We ran ωB97X-D3(BJ) on the reactant adduct in the vapor-phase ligand-exchange step AlH(CH₃)₂ + SiH₂I₂ → Al(CH₃)₂I + SiH₃I (S = 0) and found that its relative entropy at 298 K and 1 bar (vs. separated reactants) is -159.5 J/(mol K) and its Hirshfeld charge of the first reactant fragment is -0.18 e.
We ran scalar-relativistic CCSD(T) on an isolated pair of neutral C and Fe atoms (lowest electronic state found, head-on collision, by centre-of-mass energy) (remark: not checked against measurements) and found that its distance of closest approach r_0 at E = 1000 eV is 0.3349 Å and its distance of closest approach r_0 at E = 3000 eV is 0.2075 Å.
When the dissociation of [Mg(OH)(H₂O)₅]⁺ into [Mg(OH)₂(H₂O)₄] and H⁺ in aqueous solution is calculated with ωB97M-V/SMD//B3LYP-D4 with no outer waters and a literature proton hydration energy (remark: this method missed its lab check; the method's mean absolute error on like measurements is 4.1 log units), the acid dissociation constant (pKa) at 25 °C is 15.7 and the standard-state reaction Gibbs free energy (25 °C) is 89.5 kJ mol⁻¹.
We ran RPBE//rev-vdW-DF2 on splitting of chemisorbed AlCl₂ into adsorbed AlCl and a chlorine adatom on Al-terminated RuAl(100) (remark: this method puts whole depositions too far uphill) and found that its ΔE_r (each adsorbed species calculated separately) is 0.06 eV.
We ran r2SCAN+rVV10 on a free-standing (011) film of 8 cation layers cut from polar orthorhombic (Pca21) Hf0.5Zr0.5O2 (polar axis c, Hf and Zr in alternate planes, with 1 × (O replaced by NH) on each face per 37 Å² cell, faces named by its polarization as cut) (remark: not checked against measurements; the film left that phase as it relaxed, and what it became depends on the search) and found that its average Bader charge on the cations of cation plane 7, counting from the surface with positive polarization charge is 2.62 e and its average Bader charge on the cations of cation plane 8, counting from the surface with positive polarization charge is 2.59 e.
When an O atom (bonded to 2 In and 1 Ga at 1.89 to 2.21 Å) in low-density amorphous InGaZnO₄ (5.24 g/cm³) (quenched sample no. 2, free of defects) is calculated with LAK on r2SCAN geometries (remark: such values missed their lab check; a learned potential made the glass), the electric quadrupole coupling constant C_Q of the O-17 nucleus is 5.94 MHz.
We ran ωB97M-V/C-PCM//B3LYP-D4 on the aqueous cleavage of the Si-Si bond of Si(OSiH3)(SiH3)(OH)-SiH3 (a cluster model of silicon with oxygen) by F⁻ (3 additional explicit waters, etchant concentration 1 mol/L, associative mechanism, alternative to the lowest-energy path located) (remark: this method missed its lab check) and found that its free energy of activation ΔG_act (25 °C, max. rise from reactants or any prior minimum) is 44.5 kJ mol⁻¹.
We ran r2SCAN-D4//ωB97X-D3(BJ) on the loss of OH from PO₂(OH) to give PO₂ in the gas phase (remark: not checked against measurements) and found that its ΔE_diss(0 K) is 4.33 eV.
We ran rev-vdW-DF2 on r2SCAN+rVV10 geometries on isolated Li atom on a suspended pristine GaSe monolayer (remark: not checked against measurements) and found that its energy barrier for passing through the monolayer from the landing site is 1.12 eV.
When interstitial Ta in TaSi2 (P6222) (Ta-Si dumbbell on Si's site, oriented about ⟨1-22⟩) is calculated with PBEsol + dilute-defect thermodynamics (remark: not checked against measurements), the E_f^eff (300 °C, stoichiometric) is 6.84 eV, the effective formation energy at 300 °C with 0.2 at.% excess Si is 8.96 eV and the effective formation energy at 300 °C with 0.2 at.% excess Ta is 4.71 eV.
We ran hybrid DFT (HSE06) on the O-site F dopant in amorphous InGaZnO (In/Ga/Zn = 2/1/3) (averaged over sites) (remark: a learned potential made the glass; not checked against measurements; some of its traps are shallow in r2SCAN, and may ionise in a larger cell) and found that its (+/-) defect level below the bottom of the conduction band is -0.98 eV.
We ran transition-state theory on rev-vdW-DF2//r2SCAN+rVV10 on the reaction [C2H5O]* + Hf(MeCp)2Me(OMe) → Me* + [C2H5O]Hf(MeCp)2(OMe) (Hf(MeCp)2Me(OMe) = methoxo(methyl)bis(methylcyclopentadienyl)hafnium) at a full inhibitor layer of ethanol (bound by EtOH → C2H5O* + ½ H2; 6.7 per nm²), less one molecule per cell, on clean (110) surface of tungsten (1.48 nm² supercell, gas pressure 10 Pa) (remark: not checked against measurements; a higher saddle may lie on the way; an inhibitor lifts off the surface, over an unknown barrier; from a constrained structure, not a true saddle; includes a rearrangement of the surface; the reference layer relaxed to a lower form; the top may be a constrained point on the way into the layer; with estimated vibrations) and found that its common logarithm of the forward reaction rate coefficient (per second, from the adsorbed state) at 250 °C is -14.6.